DFT results

When Sn2ZrHfSe8 (P-1) is calculated with rVV10, the V/N is 26.7 A^3/atom.
We ran LDA on YLiS2 (R3m) and found that its effective mass of electrons is 0.70 m0.
When Al2CuNi (P4/mmm) is calculated with BEEF-vdW, the calculated electronic band gap is 0.00 eV.
We ran PBEsol+SOC on Pt8CuCo (Cmmm) and found that its net magnetic moment μ is 0.29 μ_B/atom.
When Ag3Y2Ba (P4/mmm) is calculated with GGA-PBEsol, the calculated electronic band gap is 0.00 eV.
When AuLiAs2 (C2/m) is calculated with SevenNet-0 (machine-learned potential) (remark: without LO-TO splitting), the highest Γ-point phonon frequency is 301 cm-1.
When BaAu3 (R-3m) is calculated with GGA-PBEsol (remark: doubtful), the mean magnitude of the group velocity on the Fermi surface is 7.065 10⁵ m/s.
When PbTi2O2 (I4/mmm) is calculated with r²SCAN+rVV10, the near-Fermi-level density of states (DOS, window half-width ≈ 0.4 eV) is 0.625 states/eV per atom, the spin polarization around the Fermi energy is 68.04 % and the largest single-site spin moment (m_max) is 0.546 Bohr magnetons.